Simulation summary

Formula & Space group & Case & Functional & Remark & net spin magnetic moment per cell [Bohr magnetons] & Highest spin magnetic moment among all atomic sites [Bohr magnetons] \\
\hline
wurtzite-kesterite Ag$_2$ZnSiS$_4$ & - & Sb substituting for S (Sb$_\text{S}$) (site 2 of 4), 1 in every 16 substituted & SOGGA & - & 0.999 & 0.215 \\
orthorhombic CaTiO3 & Pnma & Bi substituting for Ca, 25% Bi & TASK & doubtful & 0.280 & 0.073 \\